Computed values

Formula & Symmetry & System & Functional & Result \\
\hline
Ta$_{3}$CSe$_{3}$ & - & neutral Se antisite on the C site (Se$_{\mathrm{C}}$) in a sheet, 28 atoms per supercell, pure elements as reference & PET-MAD-S 1.6 (machine-learned potential) & E$_{form}$ 1.95 eV \\
Ga$_{2}$ScIn$_{3}$N$_{6}$ & P1 & - & r2SCAN & CBM effective mass 0.16 m_e \\